When O substituting for N (next to 3 Hf and 3 Mo) in HfZrMoN3 (space group P63mc) (1 in 24) is calculated with SOGGA, the mean density of states in a window of roughly ±0.4 eV centred on E_F is 0.424 states/eV per atom.
We ran TASK on monoclinic Al3Ga4P4As3 (space group No. 8) and found that its calculated widest band gap in the vicinity of the Fermi level is 2.387 eV and its calculated gap between the highest occupied and lowest unoccupied levels is 2.387 eV.
When rhombohedral Sn3S4Se2 (space group No. 146) is calculated with HSE06+D3, the a-axis length is 6.412 Å, the cell parameter along the c axis is 18.61 Å, the density is 4.830 g/cc, the average nearest-neighbor distance ⟨d_NN⟩ is 2.586 Å and the average spacing between adjacent layers is 6.203 Å.
When substitutional Ta on the Mo site (site 4 of 4) in tetragonal ordered MoGe0.75Si1.25 (space group No. 99) (1 in every 16 substituted) is calculated with OFR2 (remark: doubtful: it includes the strain energy of another functional's geometry), the substitution energy is 0.20 eV.